DFT results

With BEEF-vdW, we obtain for a (11-20) slab of CaNbO3 in R3c (film thickness 5.6 Å) a density of states within about 0.2 eV of the Fermi level of 0.596 states/eV per atom.
With r2SCAN, we obtain for a (101) slab of CaLa4Au5 in P4/mmm (film thickness 10.8 Å) a density of states within about 0.2 eV of the Fermi level of 0.799 states/eV per atom.
Calculations on a (100) slab of Nb8Mn in I4/mmm (film thickness 9.7 Å) with optPBE-vdW yield a density of states within about 0.2 eV of the Fermi level of 1.137 states/eV per atom.
Calculations on a (10-10) slab of FeCoSi in P-62m (film thickness 15.2 Å) with r2SCAN yield a density of states within about 0.2 eV of the Fermi level of 0.525 states/eV per atom, a spin polarisation near the Fermi level of -49.78 % and a largest spin moment on one atom of 2.852 μB.
With HSE06, we obtain for a (10-10) slab of Sc2TiB6 in P6/mmm (film thickness 4.6 Å) a density of states within about 0.2 eV of the Fermi level of 0.208 states/eV per atom.
Calculations on a (001) slab of Y2Ta2C3 in C2/m (film thickness 16.3 Å) with HSE06 yield a density of states within about 0.2 eV of the Fermi level of 0.329 states/eV per atom.
Calculations on a (11-20) slab of Mn2Fe4Co in R3m (film thickness 6.1 Å) with r2SCAN+rVV10 yield a density of states within about 0.2 eV of the Fermi level of 0.637 states/eV per atom, a spin polarisation near the Fermi level of -54.87 % and a largest spin moment on one atom of 4.171 μB.
Calculations on a nanosheet of AgSeO3 in P21/m (1L) with HSE06+D3(BJ) yield a density of states within about 0.2 eV of the Fermi level of 0.290 states/eV per atom.
Calculations on a (110) slab of Ni2AgCuIn8 in P422 (film thickness 13.9 Å) with PBEsol yield a density of states within about 0.2 eV of the Fermi level of 0.513 states/eV per atom.
With PBEsol, we obtain for the (100) surface of FeCoPd2 in I4/mmm (7.5 Å film) a density of states within about 0.2 eV of the Fermi level of 0.953 states/eV per atom and a spin polarisation near the Fermi level of -63.98 %.
Calculations on a (001)-oriented film of Hf2PtAu (slab thickness of about 13 Å, indexed in the ordered cell, Hf atoms nearest the surface replaced with Zr) with optB88-vdW yield a density of states within about 0.2 eV of the Fermi level of 0.805 states/eV per atom.
Calculations on PtNi2 in C2/m with r2SCAN yield a density of states within about 0.2 eV of the Fermi level of 1.169 states/eV per atom, a spin polarisation near the Fermi level of -73.15 % and a largest spin moment on one atom of 0.899 μB.